Computed values

- ordered Ga<sub>0.75</sub>Al<sub>0.25</sub>Sb (Amm2): MACE-MPA-0 (machine-learned potential) ΔH<sub>f</sub> -0.17 eV per atom
- ordered Zr<sub>3</sub>In<sub>0.75</sub>Ga<sub>0.25</sub> (P4/mmm), Zr<sub>In</sub>[0] center (site 1 of 2), 32-atom supercell, referenced to the pure elements: MACE-MPA-0 (machine-learned potential) formation energy E<sub>f</sub> 1.35 eV
- SrRuSi3 (I4mm), (100) surface, 4.2 Å film: DFT-r2SCAN E<sub>surf</sub> 1.12 J m⁻²
- AgPd<sub>2</sub>Hf (P4/mmm), Zr<sub>Hf</sub> center, 1/8 substitution: DFT-HSE06 density of states within about 0.4 eV of the Fermi energy 0.278 states/eV per atom
- ordered Mg<sub>2</sub>In<sub>2.5</sub>Ga<sub>0.5</sub> (001) surface (P-1), d<sub>slab</sub> = 13.5 Å: DFT-HSE06 (remark: doubtful: it includes the strain energy of another functional's geometry) E<sub>surf</sub> 0.61 J m⁻²
- NbTi<sub>2</sub>C<sub>2</sub>N (I4mm), V<sub>Ti</sub>[0] center (next to 2 C and 4 N), 30-atom supercell, referenced to the pure elements: DFT-PBEsol formation energy E<sub>f</sub> 4.86 eV
- V<sub>2</sub>Zr<sub>3</sub>C<sub>5</sub> (R-3m), v<sub>C</sub>[0] center (next to 6 V), 40-atom supercell, referenced to the pure elements: DFT-r2SCAN formation energy E<sub>f</sub> -0.28 eV
- GaPd<sub>7</sub>As<sub>2</sub> (100) surface (I4/mmm), d<sub>slab</sub> = 7.9 Å: MACE-MPA-0 (machine-learned potential) E<sub>surf</sub> 0.97 J m⁻²
- AlV<sub>3</sub> (Pm-3n), Ru<sub>Al</sub> center, 1/8 substitution: BEEF-vdW density of states within about 0.4 eV of the Fermi energy 1.351 states/eV per atom, M<sub>tot</sub> per cell 0.009 Bohr magnetons, maximum site-projected spin moment 0.000 Bohr magnetons
- Zr<sub>5</sub>HfN<sub>3</sub> (Cmmm): DFT (LDA) density of states within about 0.4 eV of the Fermi energy 0.522 states/eV per atom
- CuAsSe (100) surface (Pnma), d<sub>slab</sub> = 11.6 Å: vdW-DF2 density of states within about 0.2 eV of the Fermi energy 0.067 states/eV per atom
- GaMn<sub>2</sub>Cr (110) surface (P4/mmm), d<sub>slab</sub> = 8.0 Å: DFT-PBEsol (remark: doubtful) density of states within about 0.2 eV of the Fermi energy 0.870 states/eV per atom, degree of spin polarisation around E<sub>F</sub> -34.31 %, maximum site-projected spin moment 2.241 Bohr magnetons
- Ga3AlPSb3, (11-20) film, about 8 Å thick (on the ordered crystal's own axes), with As for the outermost Sb: DFT-PBEsol electron affinity 4.04 eV
- AlRh<sub>2</sub>Mo (110) surface (P4/mmm), d<sub>slab</sub> = 6.0 Å: DFT-PBEsol E<sub>surf</sub> 2.76 J m⁻²
- Zn<sub>4</sub>Hg<sub>2</sub>STe<sub>5</sub> (P1), In<sub>Zn</sub> center (site 4 of 4), 1/12 substitution: DFT-PBEsol energy of substitution 0.81 eV
- Sn5SiGe6 (P1), neutral Sn vacancy (next to 1 Ge and 3 Sn), 24-atom cell, from the pure elements: WC (remark: doubtful: it includes the strain energy of another functional's geometry) formation energy E<sub>f</sub> 1.15 eV
- FePdNi (I4mm): EAM (force field) lowest ω<sub>opt</sub>(Γ) (< 0 if imaginary) 139.2 cm^-1
- HfSbSe<sub>4</sub> (C2/m), V<sub>Hf</sub>[0] center, simulation box of 36 atoms: r²SCAN+D3(BJ) density of states within about 0.4 eV of the Fermi energy 0.472 states/eV per atom
- Ga<sub>4</sub>P<sub>2</sub>AsSb (P222<sub>1</sub>), Sn<sub>As</sub> center, 1/4 substitution: DFT-r2SCAN energy of substitution 1.92 eV
- Ir<sub>8</sub>Cr (I4/mmm), Cu<sub>Ir</sub> center (next to 1 Cr and 11 Ir), 1/24 substitution: vdW-DF2 density of states within about 0.4 eV of the Fermi energy 0.911 states/eV per atom
- La3ScNi8 (Cm), neutral La vacancy (next to 1 La, 12 Ni and 3 Sc), 36-atom cell, from the pure elements: N12 (remark: doubtful: it includes the strain energy of another functional's geometry) formation energy E<sub>f</sub> -0.33 eV
- La<sub>4</sub>Te<sub>2</sub>SeS (P2/m), P<sub>Se</sub> center, 1/4 substitution: r²SCAN+D3(BJ) (remark: doubtful: the average over energy may be far from the value at the Fermi level itself, and can even change the other way) density of states within about 0.4 eV of the Fermi energy 0.465 states/eV per atom
- Zn<sub>4</sub>HgSTe<sub>4</sub> (11-20) surface (R3m), d<sub>slab</sub> = 4.3 Å: DFT-HSE06 calculated direct gap E<sub>g</sub>,dir 2.978 eV
- Sn<sub>2</sub>ScLa<sub>9</sub> (P4/mmm), V<sub>La</sub>[0] center (site 4 of 4), 24-atom supercell, referenced to the pure elements: DFT-PBEsol formation energy E<sub>f</sub> 1.35 eV